formula; space group; method; shear modulus [GPa]; Young's modulus [GPa]
Ni7Th; P-3m1, no. 164; DFT-r2SCAN; 75; 196
BeMoTi2; P4/mmm, no. 123; DFT-r2SCAN; 35; 97
K3GeTe3; C2/c, no. 15; r²SCAN+rVV10; 10; 24
SnZnP2; Pmc2_1, no. 26; DFT-r2SCAN; 43; 108
BaIr2P4; I4/mmm; DFT-r2SCAN; 70; 177
TaZrS4; P2/m, no. 10; r²SCAN+D4; 28; 68
W2Zr3Si3C; P6_3/mcm, no. 193; DFT-r2SCAN; 129; 319
CuY2CsTeSe3; Cmcm, no. 63; r²SCAN+rVV10; 27; 69